At the transition-state theory on rev-vdW-DF2//r2SCAN+rVV10 (no better than guessing on published processes) level, the initial uptake of trichloro(cyclopentadienyl)hafnium after the inhibitor aniline (100 Pa; a layer with a one-molecule gap in each cell wherever it stays) on bare W(110) versus amorphous Si3N4 with 4.3 NH2 and 4.3 NH per nm² (precursor at 10 Pa) (remark: this method missed its lab check on sticking probabilities; first steps on ideal surfaces, not a film's selectivity; one patch of a glass that a learned potential made; the slab has a lower form; this approach missed its lab check on selectivity; uptake on W(110) may be too high) shows a log10 of the uptake rate on W(110) over that on Si3N4 (150 °C) of 2.1, a log10 of the uptake rate on W(110) over that on Si3N4 (250 °C) of 3.0 and a log10 of the uptake rate on W(110) over that on Si3N4 (350 °C) of 3.7.